Simulation summary

At the PBEsol on HSE06 geometries level, a Sn substitutional adjacent to an In substitutional in diamond cubic elemental silicon (charge 0, spin 1/2, about C3v symmetry, nucleus: Si with 3 Si at 2.34 to 2.35 Å and 1 Sn at 2.52 Å, 2.52 Å from the atom with the most spin, mean of 3 alike) (remark: the isotropic part lacks core polarization) shows an isotropic hyperfine constant a(²⁹Si) of 0.88 MHz and an anisotropic HF interaction constant b for ²⁹Si (defined by A∥ = a + 2b) of -3.21 MHz.